DFT results

When HfZr$_{2}$TiN$_{4}$ in Pmm2 (under biaxial strain of -1% in the (001) plane) is calculated with PET-MAD-S 1.6 (machine-learned potential), the energy relative to the unstrained cell is 4.088 meV/atom and the mean in-plane stress, positive in tension is -5.871 GPa. When AlIn$_{3}$N$_{4}$ in Pm$\bar{3}$m is calculated with r2SCAN, the volume is 11.8 Å³ per atom.